Simulation summary

Formula  Symmetry  experiment  Theory  Result
Cd2SnSiAs4  I-4  -  HSE06 with spin-orbit coupling where it matters, at 300 K  hole density-of-states effective mass (HSE06) 0.46 m₀
InAlP₂  Pmn2₁, No. 31  Al0.5In0.5P (alloy, F-43m): smallest direct gap = 2.61 eV (film, 6e+17 carriers per cm³, p-type cladding layer in laser structure, photoreflectance)  r2SCAN  calculated band-gap energy 1.79 eV
realgar (As₄S₄)  P2₁/c, No. 14  -  r2SCAN+rVV10  magnetization M 0.00 μB per atom
Li3TlF6  Pna21  -  r2SCAN+rVV10  calculated band-gap energy 3.94 eV